Simulation summary

According to r2SCAN, F6FrPo (space group R-3m, #166) has an energy of formation of -2.33 eV per atom.
At the r2SCAN+U level, Co3FeMgO8 (space group C2/m, #12) shows an energy of formation of -1.42 eV per atom.
At the r2SCAN+rVV10 level, Bi2Sb3 (space group Cm, #8) shows an energy of formation of -0.01 eV per atom.
According to r2SCAN+rVV10, Cs2TlTa6Cl18 (space group R-3) has an energy of formation of -1.70 eV per atom.